Calculated properties

Formula & Space group & Functional & Remark & Result \\
\hline
cubic RhSi(110) on a tetragonal InGaP2(112) [zincblende (110)] substrate & - & r2SCAN+rVV10 & this method failed a lab check: work of separation & work of separation 1.41 J/m² \\
SrSnO3/LaScO3 interface on a (001) LaScO3 substrate & - & a dielectric-dependent hybrid + spin-orbit coupling & - & hole barrier from the first layer into the second -0.590 eV; calculated first layer's gap 4.25 eV; calculated second layer's gap 6.17 eV \\
Ir3Hf on amorphous ZrO2 & - & r2SCAN with HSE06 band edges & a learned potential made the glass; doubtful & hole barrier 3.47 eV \\
cubic TiRu(110) on a hexagonal Pt2Si3(0001) substrate, coincidence cell 2 & - & r2SCAN+rVV10 & - & work of separation 4.01 J/m²; shortest distance across 2.33 Å; contact potential 0.240 eV \\
YRh2Si2 & I4/mmm & r2SCAN & - & bulk modulus 165 GPa \\
cubic TmTl(110) on a cubic LiAlSi(110) substrate & - & r2SCAN+rVV10 & - & shortest distance across 2.70 Å; interface dipole 0.164 eV \\
cubic ScAl3(100) on a rhombohedral GeTe(11-20) substrate & - & r2SCAN+rVV10 & - & shortest distance across 2.56 Å; interface dipole -0.646 eV \\
Mo0.25W0.75Se2/PtTeSe vdW heterojunction & - & r2SCAN+rVV10 with HSE06 band edges & this method failed a lab check: barrier for holes & hole barrier from the lower sheet into the upper -0.258 eV \\
orthorhombic IrSi(101) on a monoclinic CuAl(11-2) substrate & - & r2SCAN+rVV10 & - & work of separation 2.84 J/m²; shortest distance across 2.30 Å; contact potential 0.805 eV \\
cubic Au(111) on a rhombohedral RbLaO2(0001) substrate & - & r2SCAN+rVV10 & this method failed a lab check: work of separation & work of separation 0.521 J/m² \\
Fm-3m Rb2O(110) on Pm-3m Ca3SnO(110) & - & r2SCAN+rVV10 with HSE06 band edges & - & valence offset (film less substrate) -3.12 eV; conduction offset (film less substrate) -0.610 eV \\
orthorhombic TiB(001) on a hexagonal PtSn(10-11) substrate & - & r2SCAN+rVV10 & - & work of separation 3.43 J/m²; shortest distance across 2.19 Å; contact potential -0.856 eV \\